Simulation summary

When La2Si3O9 [P63/m] is calculated with r2SCAN+U, at the ground state's structure, the estimated E$_{C}$ − E_5d(Ce³⁺) is 0.69 eV.
We ran r²SCAN on CuTaS3 [Pnma] and found that its shear modulus of elasticity is 28 GPa and its Young's modulus E is 71 GPa.
We ran r²SCAN on tetragonal Sr$_{5}$Al$_{3}$F$_{19}$ (strontium aluminum fluoride) [I4/m, no. 87] and found that its volume per atom is 13.1 Å³ per atom.
When monoclinic Zr$_{6}$Ga$_{2}$C (zirconium gallium carbide) [P2$_{1}$/c, no. 14] is calculated with r²SCAN, the volumetric mass density is 6.50 g/cm3, the decomposition energy ΔE$_{d}$ (compound minus competing phases) is 98 meV per atom, the cohesive energy per atom is 5.78 eV per atom and the electronic density of states at the Fermi level N(E$_{F}$) is 0.79 per eV per atom.